{"formula": "Sc2GeTe4", "sg": "C2/m", "case": "substitutional N on the Te site, 4i site at (0.12, 0, 0.46)", "xc": "HSE", "ε(0/-1) − E_v [eV]": 0.00, "E_c − ε(0/-1) [eV]": 0.80}
{"formula": "Ag2CdSnSe2S2", "sg": "Fmm2", "case": "F on S's site", "xc": "DD-RSH-CAM", "ε(+1/-1) − E_v [eV]": 1.09, "E_c − ε(+1/-1) [eV]": 0.12}
{"formula": "BiO(IO3)", "sg": "Pca21", "case": "interstitial Bi", "xc": "HSE", "ε(+3/+1) − E_v [eV]": 1.91, "E_c − ε(+3/+1) [eV]": 1.63, "ε(+1/-1) − E_v [eV]": 1.93, "E_c − ε(+1/-1) [eV]": 1.62}
{"formula": "Al2Ge2O7", "sg": "C2/c", "case": "interstitial O", "xc": "HSE", "ε(+1/0) − E_v [eV]": 2.44, "E_c − ε(+1/0) [eV]": 3.18, "ε(0/-2) − E_v [eV]": 2.84, "E_c − ε(0/-2) [eV]": 2.78}
{"formula": "Zn2HgTe3", "sg": "Cc", "case": "Te-on-Zn antisite defect, 4a site (0.0, 0.42, 0.0), most favorable growth conditions for the defect", "xc": "r2SCAN+rVV10 with HSE06 band edges", "E_f(q = +2, E_F = E_VBM) [eV]": 1.23, "E_f(q = +1, E_F = E_VBM) [eV]": 1.37, "E_f(q = 0, E_F = E_VBM) [eV]": 1.86, "E_f(q = -1, E_F = E_VBM) [eV]": 3.08, "E_f(q = -2, E_F = E_VBM) [eV]": 3.99}
{"formula": "Ti3P-type Nb3Si", "sg": "P42/n", "case": "dilute Ti solute", "xc": "r²SCAN", "remark": "it replaces Nb; with a chemical potential of 0.0 eV for the replaced atom", "enthalpy of dissolution of the solute from its elemental form [eV]": -0.18}
{"formula": "Sc3S2 (01-15) surface", "sg": "R-3m", "case": "Sc-terminated, with S, Sc and S beneath", "xc": "r²SCAN", "surface energy per unit area [J m-2]": 0.73}
{"formula": "Cu2ZnGeTeS3", "sg": "Cm", "case": "(010) surface, ending in S over Cu, from the bulk band edges", "xc": "HSE", "ionization potential [eV]": 5.82}